PbS4Sn2Zn (Cm, No. 8) | PBEsol+U | electron effective mass 0.40 m_e
GaPSSi (P3m1, No. 156) | r²SCAN+D3(BJ) | cell volume per atom 21 Å3/atom